First-principles data

Calculations on a substitutional Co impurity at the Hf site in Hf1 O4 Zr1 (P-1) (an ordered alloy) with HSE06 hybrid DFT (remark: this method missed its lab check on levels) yield a zero-phonon line (ZPL) for electron capture at q = -1 of 3.37 eV, a Franck–Condon shift for electron capture at charge -1 of 1.00 eV, a mean energy of the phonons coupled to electron capture by a center of charge -1 of 74 meV, a Huang–Rhys factor S (lower bound, electron capture, q = -1) of 13.4, a classical barrier for nonradiative electron capture in the -1 charge state of 1.42 eV and a peak photon energy emitted if electron capture by the -1 charge state is radiative of 2.38 eV.

With PW6B95-D3(BJ)//ωB97X-D3(BJ), we obtain for the gas-phase oxygen transfer WCp2 + N2O → WOCp2 + N2 (remark: the same calculation in ωB97M-V missed its lab check on activation energies; strong spin-orbit coupling is left out; a far lower saddle may exist) an activation enthalpy at 298 K relative to the separated reactants on the triplet surface of 47.3 kJ/mol.

Calculations on Cl-terminated Ge(111) (one Cl per top Ge) with 7.2 O per nm² adsorbed (1.25 nm² cell) with HSE06//r2SCAN+rVV10 (remark: a rebuilt layer, which a real surface needn't reach; r2SCAN+rVV10 missed its lab check on level shifts) yield a valence band maximum of the slab's upper half relative to vacuum of -6.82 eV and an E_CBM − E_vac for the slab's top half of -4.85 eV.

Calculations on a substitutional Hf impurity at the Al site in zinc-blende AlSb (charge +1, no free-carrier scattering, 1e20 defects/cm³) with PBEsol (partly with r2SCAN force constants) + T-matrix and Boltzmann transport (remark: the same calculation in r2SCAN missed its lab check on dopants that give free carriers; the defect's scattering is probably a little low) yield a relative reduction in κ_ph (300 K) of 63 % and a defect contribution to the thermal resistivity at 300 K of 42 m K/kW.

With RPBE on r2SCAN geometries, we obtain for Sb_Cu in a-Cu50Zr50 (mean over sites) (remark: not checked against measurements; a learned potential made the glass) a site-substitution energy against elemental bulk Sb and Cu of -0.70 eV.

With RPBE on r2SCAN+rVV10 geometries, we obtain for a shorted metal-insulator-metal capacitor with MoSi2(110) electrodes and a wurtzite Al0.86B0.14N(0001) dielectric (8 cation planes thick, ordered alloy with zigzag chains of the rarer cation, tetragonal MoSi2 strained to fit the film, abrupt single-domain model) (remark: the same calculation in r2SCAN+rVV10 missed its lab check; an electrode reconstructed; includes any change in the interface's bonding) an electron barrier change ΔΦ_n upon polarization switching (away from the electrode minus toward it) of 0.33 eV.

With binary-encounter-Bethe (BEB) theory on G0W0 levels//ωB97X-D3(BJ), we obtain for gaseous SiMe2(NH2)2 (name: diaminodimethylsilane) (remark: not checked against measurements) a σ_ion (total, electron impact, 70 eV) of 15.5 Å², a σ_ion (total, electron impact, 100 eV) of 15.0 Å², a σ_ion (total, electron impact, 200 eV) of 11.8 Å², a σ_ion (total, electron impact, 500 eV) of 6.82 Å² and a σ_ion (total, electron impact, 1000 eV) of 4.11 Å².

With HISS, we obtain for an interstitial O2 in amorphous InGaZnO_x (In:Ga:Zn = 2:1:1) (at a site beside a void where it rests at charge 0 as a triplet O2 molecule, with O bonded to In at 2.56 Å, and O bonded to no metal) (remark: a learned potential made the glass; not checked against measurements, and a related check on crystals missed; one site in one model) a defect correlation energy U_eff of 0.44 eV.